Simulation summary

Task: estimate the r2SCAN+rVV10 result for La₂₄BaAs₂₃ in I4/mmm.
Answer: mass density 6.84 g/cm3, energy relative to competing phases 307 meV atom⁻¹, cohesion energy 5.08 eV/atom and DOS at the Fermi level 0.42 per eV per atom

Task: estimate the r2SCAN result for Gd16CoSi7O40 in P1.
Answer: mass density 6.78 g/cm3, energy relative to competing phases 12 meV atom⁻¹ and cohesion energy 6.82 eV/atom

Q: What does r2SCAN give for Pd₃₆B₇ in C2?
A: The mass density is 10.85 g/cm3, the energy relative to competing phases is 32 meV atom⁻¹, the cohesion energy is 4.63 eV/atom and the DOS at the Fermi level is 0.51 per eV per atom.

Task: estimate the HSE06 result for HoVO4 in I41/a.
Answer: mass density 6.68 g/cm3 and energy relative to competing phases 46 meV atom⁻¹